Computed values

ωB97M-V/SMD//B3LYP-D4 with no outer waters gives [ReO2F3(H2O)] in water (six-coordinate, distorted octahedral, singlet spin state) an intrinsic atomic orbital charge on Re of 2.38 e, a mean intrinsic atomic orbital charge per F ligand of -0.53 e, a mean intrinsic atomic orbital charge per oxo ligand of -0.48 e, an intrinsic atomic orbital charge on the water ligand of 0.17 e and an intrinsic atomic orbital charge on the most positive H of 0.450 e.
r2SCAN+rVV10 predicts that wurtzite AlN with B on 12.5% of the cation sites and Gd on 12.5% of the cation sites (stress-free, one quasi-random Al36B6Gd6N48 cell, single domain) (remark: this method missed its lab check) has a piezoelectric constant d33 of 8.7 pm/V, a piezoelectric constant d31 of -3.9 pm/V, a piezoelectric constant d15 of -5.5 pm/V and a piezoelectric constant d33,f of a clamped film (along c) of 5.42 pm/V.
LC-ωPBE-D3(BJ)/SMD//B3LYP-D4 with no outer waters gives the aqueous conversion of [Sn(C2H3N3)(H2O)3]²⁺ (distorted seesaw, singlet, ligand bound by 1 ring N, protonated at ring N) to [Sn(C2H3N3)(H2O)4]²⁺ (square pyramidal, singlet, ligand bound by 1 ring N, protonated at ring N) (balanced by liquid water; ligand, in any protonation state: 1,2,4-triazole) (remark: not checked against measurements) a standard Gibbs energy change at 25 °C of 10.9 kJ/mol.
r2SCAN+rVV10 predicts that a 6-atom Ag cluster on 4H-SiC(0001), with one H on each top Si atom (lowest flat-lying form) has a shortest Ag-Ag distance within the cluster of 2.65 Å, a shortest distance to a surface H atom of 2.13 Å, a net Bader charge on the cluster of 0.04 e, a net Hirshfeld spin moment on the cluster of 0.0 μB and an adhesion energy against the free cluster frozen in this shape (positive if bound) of 1.11 eV.
harmonic transition-state theory on RPBE//rev-vdW-DF2 gives the dissociation of adsorbed MoCl4 into adsorbed MoCl3 and Cl on H-precovered Mo(110) (5.3 H atoms per nm²) (surface cell area 1.12 nm²) (remark: it may split as it lands; the barrier may be too low, as DFT didn't follow the whole path; may be too fast, as any rise to the separated fragments isn't counted) a log10 of the forward rate constant in s⁻¹ (200 °C) of 9.0, a log10 of the forward rate constant in s⁻¹ (300 °C) of 9.6 and a log10 of the forward rate constant in s⁻¹ (400 °C) of 10.0.
r2SCAN gives an In atom (bonded to 6 O; 3.84 Å from the defect) at an O vacancy holding two H (charge 0; as two H on metals; the missing O was bonded to 2 In and 1 Ga; nearest metals Ga at 1.9 Å, In at 2.0 Å, In at 2.5 Å, Zn at 3.1 Å and Ga at 3.4 Å) in amorphous InGaZnO4 (cooled at 3 K/ps) (remark: such values missed their lab check, which had only other elements; a learned potential made the glass) a quadrupole coupling C_Q of ¹¹⁵In of 159 MHz and a field-gradient asymmetry η of 0.43.
optB88-vdW//rev-vdW-DF2 gives AlH(CH3)(a) → AlH(a) + CH3(a) at the Al-terminated Al3Ta(110) surface (remark: the same calculation in rev-vdW-DF2 missed its lab check) an activation barrier from the adsorbed reactant of 0.80 eV.
PBEsol gives wurtzite BeO containing 8.33 at.% magnesium relative to total cations (fully relaxed, single Be44Mg4O48 SQS, single domain) (remark: not checked against measurements) a piezoelectric constant d33 of 2.6 pm/V, a piezoelectric constant d31 of -1.2 pm/V, a piezoelectric constant d15 of -1.0 pm/V and a piezoelectric constant d33,f of a clamped film (along c) of 1.96 pm/V.
transition-state theory on optB88-vdW//r2SCAN+rVV10 gives iodoethane adsorbed on a-Si3N4 surface bearing 4.3 NH2 groups and 4.3 NH groups per nm² (1.16 nm² supercell) (remark: not checked against measurements; one patch of a glass that a learned potential made; the slab has a lower form) a Arrhenius activation energy of molecular desorption (250 °C) of 0.55 eV, a log10 of the rate constant of molecular desorption in s⁻¹ (150 °C) of 9.9, a log10 of the rate constant of molecular desorption in s⁻¹ (250 °C) of 11.1, a log10 of the rate constant of molecular desorption in s⁻¹ (350 °C) of 12.0 and a log10 of the rate constant of molecular desorption in s⁻¹ (450 °C) of 12.6.
CCSD(T)//PBE0-D3(BJ) gives the gas-phase reaction PtF5 → PtF4 + F (remark: not checked against measurements; the program warned about an electronic state; spin-orbit coupling is treated only roughly) a reaction enthalpy at 298 K of 152.2 kJ/mol.
HISS gives O vacancy with added S near the amorphous Al2O3/amorphous InGaZnO4 interface (depth in a-Al2O3 = 1.2 Å, relative to interface 1) (remark: one site in one model; a metastable level in HSE06; the same calculation in HSE06 missed its lab check) a transition level above valence band of amorphous InGaZnO4 (+2/+1) of 2.08 eV and a transition level above valence band of amorphous InGaZnO4 (+1/0) of 1.18 eV.
r2SCAN+rVV10 gives a free-standing (111) slab of monoclinic (P21/c) ZrO2 with 3 cation layers (each face losing 4 O per 49 Å² and gaining 2 F for every O lost) (remark: not checked against measurements) an effective coordination number in cation layer 1 (counted from the surface, mean of both faces) of 6.4 and an effective coordination number in cation layer 2 (counted from the surface, mean of both faces) of 6.7.
PBEsol predicts that t-phase HfO2 (P42/nmc) with 6.25% Gd (cation-site basis) and 1.56% compensating O vacancies (O-site basis) (epitaxially strained to the (001) plane of the polar phase at -3% biaxial strain, in its own lowest-energy orientation, single Hf30Gd2O63 SQS) (remark: not checked against measurements) has a mean optical permittivity of 5.15.
r2SCAN ΔSCF predicts that B(i) in monoclinic HfO2 (charge +3, atom: Hf with 7 O at 2.02 to 2.28 Å and 1 B at 2.36 Å, 2.4 Å from the defect) (remark: such values missed their lab check, which had only other elements; the frozen core may make Hf's shifts 10 to 20% too large) has a core-level Hf 4f binding-energy shift (relative to the perfect crystal) of 0.97 eV, an initial-state part of the Hf 4f shift (relative to the perfect crystal) of 0.97 eV and a final-state (screening) part of the Hf 4f shift (relative to the perfect crystal) of 0.00 eV.
r2SCAN+rVV10 predicts that the removal of one surface atom as H2O(g) on initially pristine wurtzite ZnO(10-10) with HBr adsorbed at 1.5 nm⁻² (1.34 nm² surface cell) (remark: not checked against measurements; an upper bound) has a removal energy (at the easiest site found, with any ligands taken from the surface) of 3.82 eV.
ωB97M-V/SMD//B3LYP-D4 gives the second transition state in the aqueous cleavage of the Si-O bond of Si(OSi(OH)3)2F-OSi(OH)3 (a cluster model of SiO2) by F⁻ (3 further explicit waters, etchant at 1 mol/L, associative path; at this point: Si-O breaks) a Si-O Wiberg bond order (bond to the leaving group) of 0.21, an intrinsic atomic orbital charge on the central Si of 2.02 e and an intrinsic atomic orbital charge on the leaving O of -1.02 e.
transition-state theory on optB88-vdW//r2SCAN+rVV10 predicts that the reaction Hf(NMe2)4 → Hf(NMe2)3* + NMe2* (Hf(NMe2)4 = tetrakis(dimethylamido)hafnium) on amorphous TiO2 with 4.1 OH per 100 Å² of surface (1.46 nm² slab cell, gas phase at 10 Pa) (remark: r2SCAN+rVV10 missed its lab check on sticking probabilities; one patch of a glass that a learned potential made; with estimated vibrations) has a log10 of the rate constant of the reaction from the adsorbed state in s⁻¹ (250 °C) of 7.3.
unimolecular rate theory on ωB97M(2)//PBE0-D3(BJ) predicts that gaseous BHBr2 (10 Pa in 100 Pa of N2) (remark: the same calculation in ωB97M-V missed its lab check on main-group rates) has a log10 of the total one-step unimolecular decomposition rate in s⁻¹ (100 °C) of -36.0, a log10 of the total one-step unimolecular decomposition rate in s⁻¹ (200 °C) of -25.9, a log10 of the total one-step unimolecular decomposition rate in s⁻¹ (300 °C) of -19.4 and a log10 of the total one-step unimolecular decomposition rate in s⁻¹ (400 °C) of -14.9.
r2SCAN+rVV10 predicts that the short-circuited Mo(110)/Pca2_1-Hf0.5Zr0.5O2(001)/Mo(110) heterostructure (8 cation planes thick, ordered alloy, bcc Mo strained to fit the film, abrupt single-domain model, polarization counted from cubic fluorite, with 1/6 O added for each outermost cation at its top interface, polarized away from the top interface, at the interface that the polarization points away from) (remark: not checked against measurements) has an areal density of contacts from the film's O to the electrode's Mo of 24.0 per nm², a shortest length of contacts from the film's O to the electrode's Mo of 2.06 Å, a mean length of contacts from the film's O to the electrode's Mo of 2.20 Å, an areal density of contacts from the film's Zr to the electrode's Mo of 12.6 per nm², a shortest length of contacts from the film's Zr to the electrode's Mo of 2.97 Å and a mean length of contacts from the film's Zr to the electrode's Mo of 3.38 Å.
harmonic transition-state theory on r2SCAN+rVV10//rev-vdW-DF2 gives the splitting of surface-bound CH3CH2OH into surface-bound CH3CH2O and H on the ruthenium (0001) surface already carrying 1.9 cyclopentadienyl ligands per square nanometer (surface cell area 1.59 nm²) (remark: the same calculation in rev-vdW-DF2 missed its lab check on clean surfaces' barriers) a log10 of the forward rate constant in s⁻¹ (200 °C) of 9.1, a log10 of the forward rate constant in s⁻¹ (300 °C) of 9.8, a log10 of the forward rate constant in s⁻¹ (400 °C) of 10.3 and a log10 of the backward rate constant in s⁻¹ (300 °C, per site at unit coverages) of 2.6.
ωB97M-V//r2SCAN+rVV10 gives the reaction SnCl2* + 2 F* → Sn vacancy + SnF2Cl2(g) at a top Sn atom (originally bonded to 5 O and 1 F) on SnO2(110) (rutile, fluorinated, F coverage 9.3 nm⁻²) (1.29 nm² surface cell) (remark: not checked against measurements; a state may be metastable; sensitive to the slab's thickness) a desorption energy of the etch product of 2.87 eV.
ωB97M-V//ωB97X-D3(BJ) gives the gas-phase dissociation AsHF⁻ → AsH + F⁻ (remark: not checked against measurements) a dissociation energy at 0 K of 2.11 eV.
ωB97M-V//ωB97X-D3(BJ) predicts that the gas-phase dissociative ionization e⁻ + Cu(acac)(SMe2) → Cu(acac) + Me2S⁺ + 2 e⁻ (acac: acetylacetonato) (remark: not checked against measurements) has a thermochemical threshold energy at 0 K of 9.82 eV.
r2SCAN predicts that polar orthorhombic (Pca21) ZrO2 with Mg on 3.12% of the cation sites and compensating vacancies on 1.56% of the O sites ((111) film at +1% biaxial strain, one quasi-random Zr31MgO63 cell, single domain, axis 1 the long one and 3 along the polarization as counted from fluorite) (remark: not checked against measurements) has a piezoelectric constant e33 of -1.26 C/m², a piezoelectric constant e31 of -2.21 C/m², a piezoelectric constant e32 of -1.90 C/m², a piezoelectric constant e15 of -0.35 C/m² and a piezoelectric constant e24 of 0.70 C/m².